| Compound | Case | Theory | Remark | Result |
|---|---|---|---|---|
| amorphous SiO2 with a surface OH density of 4.1 nm⁻² | S atom (in CH3O3S; bonded to 3 O and C) of the adsorbed product of the step OH* + MeSO3H → O3SMe* + H2O, coverage 0.69 per nm² | PBEsol ΔSCF on r²SCAN+rVV10 geometries | its lab check passed, but had no case like this; one small patch, and a learned potential made the glass; the surface is metastable, as it has a lower form; the product may have lower forms | S 2p3/2 binding energy (referenced to the vacuum level of the adsorbate-free surface, calibrated to one measured line) 174.51 eV |
| low-density non-crystalline InGaZnO4 (mass density 5.24 g/cm³) | O atom (bonded to 1 In and 2 Zn; to 1 In, 1 Ga and 2 Zn without the defect; 2.14 Å from the defect) at an O vacancy (charge 0; the missing O was bonded to 1 In, 1 Ga and 1 Zn; nearest metals Zn at 1.6 Å, Ga at 1.8 Å, In at 2.5 Å, Zn at 2.6 Å and In at 3.1 Å) | r2SCAN | such values missed their lab check; a learned potential made the glass | ¹⁷O C_Q 4.58 MHz; asymmetry parameter of the nuclear quadrupole interaction 0.82 |